According to RPBE ΔSCF on r2SCAN+rVV10 geometries, a C atom (in C6H5S; bonded to 2 C and S, and to Mo of the surface) of reacted PhSH (split into C6H5S (on Mo) and H (on Mo)) on clean (110) surface of molybdenum (coverage 0.89 per nm²) (remark: its lab check passed, but had no case like this; other products may be lower) has a C 1s BE (vs. E$_{F}$, one-point calibration to experiment) of 284.48 eV.
At the RPBE ΔSCF on r2SCAN+rVV10 geometries level, a C atom (bonded to H and 2 C, and to 2 Rh of the surface) of intact adsorbed Ru(EtCp)2 on bare Rh(111) (coverage 1.01 per nm²) (remark: its lab check passed, but had no case like this; partly dissociated, with a bond stretched by over 18%) shows a C 1s BE (vs. E$_{F}$, one-point calibration to experiment) of 284.45 eV.
According to r2SCAN ΔSCF on r2SCAN+rVV10 geometries, a C atom (in C2H6NSi; bonded to 3 H and N; one of 2 alike) of reacted SiH3(NMe2) (split into C2H7NSi (on Ru) and 2 × H (on Ru)) on Ru(0001)-(2×2) with 0.25 ML of O in hcp sites (coverage 0.99 per nm²) (remark: its lab check passed, but had no case like this; other products may be lower; the hole is probably overscreened in this small cell) has a C 1s BE (vs. E$_{F}$, one-point calibration to experiment) of 285.92 eV.
At the RPBE ΔSCF on r2SCAN+rVV10 geometries level, a C atom (bonded to 3 H and Si; one of 3 alike) of intact adsorbed SiMe3(NMe2) on bare Ir(111) (coverage 0.98 per nm²) (remark: its lab check passed, but had no case like this) shows a C 1s BE (vs. E$_{F}$, one-point calibration to experiment) of 283.81 eV.